First-principles data

the Si(NHSiH3)2(OH)-NHSiH3 + 2 HF reaction in water (Si–N cleavage, silicon nitride cluster model) (3 extra explicit H2O, [preassociated etchant] = 1 M, associative mechanism) was studied in B3LYP-D4/C-PCM (remark: this method missed its lab check; ωB97M-V's Si-N barriers are far below those from measured etch rates), where its Gibbs energy rise at 25 °C (between the two points that set ωB97M-V's barrier) equals 45.3 kJ/mol.